Simulation summary

When Fe3PtSb8 (space group #10) is calculated with DFT (r2SCAN), the mean Bader charge (Fe) is 0.07 e, the mean Bader charge (Pt) is -0.87 e and the mean Bader charge (Sb) is 0.08 e.

We ran DFT (r2SCAN) on La4RhPd (space group #124) and found that its mean Bader charge (La) is 0.80 e, its mean Bader charge (Rh) is -1.70 e and its mean Bader charge (Pd) is -1.52 e.